* Sc2RhPt in P4/mmm: DFT (r2SCAN) field gradient Vzz (Pt) 2.05 ×10²¹ V/m², field gradient's asymmetry (Pt) 0.00
* La2CoAuN in #123: DFT (r2SCAN) field gradient Vzz (Au) -4.30 ×10²¹ V/m², field gradient's asymmetry (Au) 0.06, quadrupole coupling size (Au) 56.8 MHz, highest NQR line (Au) 28.4 MHz
* cubic PbSe(110)/hexagonal Ba4Ta2O9(0001) junction: r2SCAN+rVV10 with HSE06 band edges (remark: this method missed its lab check) conduction offset (film less substrate) -2.82 eV
* Rb3KAu2Bi2 in #6: r2SCAN+rVV10 quadrupole coupling size (Au) 586 MHz, highest NQR line (Au) 293 MHz
* SrPdPt3B in #191: DFT (r2SCAN) field gradient Vzz (Pt) -22.7 ×10²¹ V/m², field gradient's asymmetry (Pt) 0.76
* ZnS in P3m1, electrons: r2SCAN+SOC Seebeck coefficient at 600 K (doping 1e+18 per cm³) -374 μV/K, Seebeck coefficient at 600 K (doping 1e+19 per cm³) -186 μV/K, Seebeck coefficient at 600 K (doping 1e+20 per cm³) -62 μV/K
* two-layer pseudowollastonite (CaSiO3), substitutional C impurity at the O site, site 8f at 0.11 0.31 0.75, in the growth that favours it most: r2SCAN with HSE06 band edges (remark: further charges may be stable) formation energy with Fermi level at valence band top (charge +4) -2.42 eV, formation energy with Fermi level at valence band top (charge +3) -1.79 eV
* TlOsOCl4 in #12: r2SCAN+rVV10 field gradient's asymmetry (Tl) 0.43, field gradient Vzz (Os) -36.7 ×10²¹ V/m², field gradient's asymmetry (Os) 0.13, quadrupole coupling size (Os) 764 MHz, highest NQR line (Os) 383 MHz
* Y2Ni3IrGe4 in #115, 193Ir nuclear gamma resonance (NGR) spectrum: DFT (r2SCAN) quadrupole splitting (Ir) -1.27 mm/s, field gradient Vzz (Ir) -8.21 ×10²¹ V/m², field gradient's asymmetry (Ir) 0.00
* Ca2MgAu9Zn2 in #21: DFT (r2SCAN) field gradient's asymmetry (Mg) 0.03
* LaFeCoSi2 in #119: DFT (r2SCAN) fastest magnon speed 39 km/s
* YNiPtGa in #186: DFT (r2SCAN) field gradient Vzz (Pt) 7.56 ×10²¹ V/m², field gradient's asymmetry (Pt) 0.00
* polar orthorhombic HfO2 in #29, Al interstitial defect, in the growth that favours it most: r2SCAN with HSE06 band edges formation energy with Fermi level at valence band top (charge +1) 0.94 eV
* Ag2IrF8 in #12: r2SCAN+rVV10 field gradient Vzz (Ag) -7.57 ×10²¹ V/m², field gradient's asymmetry (Ag) 0.38, field gradient Vzz (Ir) 25.0 ×10²¹ V/m², field gradient's asymmetry (Ir) 0.29, quadrupole coupling size (Ir) 493 MHz, highest NQR line (Ir) 250 MHz
* wurtzite GaN in #186, substitutional As impurity at the N site: hybrid DFT (HSE06) (remark: further charges may be stable) transition level above valence band (+1/0) 0.50 eV, transition level below conduction band (+1/0) 2.70 eV; vs lab value: GaN (P63mc): defect level above the valence band 0.6 eV (for As, donor-like state, approximate value)
* Sc2Ir2Zn in C2/c: DFT (r2SCAN) field gradient Vzz (Ir) -39.0 ×10²¹ V/m², field gradient's asymmetry (Ir) 0.46
* MnCo4Al5 in #123, neutral Mn-site vacancy, Mn-rich: DFT (r2SCAN) unrelaxed formation energy 1.36 eV
* CaAuZnGe2 in #119: DFT (r2SCAN) quadrupole coupling size (Au) 126 MHz, highest NQR line (Au) 63.0 MHz
* hexagonal TaB2(0001) deposited on orthorhombic BiVO4(010): r2SCAN+rVV10 with HSE06 band edges (remark: this method failed a lab check: a barrier's change between two metals on one substrate) electron barrier 0.21 eV
* Ba6PdPt2Au in #146: DFT (r2SCAN) field gradient Vzz (Au) -5.30 ×10²¹ V/m², field gradient's asymmetry (Au) 0.00
* cubic BaZrO3, substitutional Al impurity at the Zr site, in the growth that favours it most: r2SCAN with HSE06 band edges formation energy with Fermi level in mid gap 0.42 eV
* C4H12N6O4S2 in #15: r2SCAN+rVV10 shifted to the HSE06 gap Abbe number 8.4
* Ca4Al2Si2O11 in #5, substitutional Ti impurity at the Al site, in the growth that favours it most: r2SCAN with HSE06 band edges formation energy with Fermi level at valence band top (charge 0) 0.75 eV
* non-crystalline bismuth gallium tantalum lead oxide (Bi0.53Ga0.21Ta0.18Pb0.08O1.64): DFT (r2SCAN) (remark: a learned potential made the glass) static dielectric constant 25.240
* ScNpTiO6 in #102: DFT (r2SCAN) calculated band gap with spin-orbit coupling 0.84 eV
* Mn3Pd2Au in #123, 197Au nuclear gamma resonance (NGR) spectrum: DFT (r2SCAN) quadrupole splitting (Au) -0.10 mm/s, field gradient Vzz (Au) -0.95 ×10²¹ V/m², field gradient's asymmetry (Au) 0.00
* RbHgTaBr6 in P-31c: r2SCAN+rVV10 quadrupole coupling size (Hg) 24.9 MHz, highest NQR line (Hg) 12.5 MHz
* Pb2Ti3O8 in #12, substitutional Al impurity at the Ti site, site 2a at 0 0 0, in the growth that favours it most: r2SCAN+rVV10 with HSE06 band edges formation energy with Fermi level at valence band top (charge -1) 1.41 eV
* low-temperature Ru2Ge3: hybrid DFT (HSE06) undoped Seebeck coefficient with scattering by density of states (600 K) 711 μV/K, undoped Seebeck coefficient with scattering by density of states (900 K) 466 μV/K
* Ba2BiScO6 in Fm-3m, at 300 K: DFT (r2SCAN) four phonon percent of heat carrying phonons scattering 22, tunnelling percent of conductivity 10
* La2Ni4AuSn3 in #115, 197Au nuclear gamma resonance (NGR) spectrum: DFT (r2SCAN) quadrupole splitting (Au) 1.66 mm/s, field gradient Vzz (Au) 15.6 ×10²¹ V/m², field gradient's asymmetry (Au) 0.00
* WMoCo6 in #25: r2SCAN+SOC orbital moments (spins along c, W) 0.014 μB, orbital moments (spins along b, W) 0.001 μB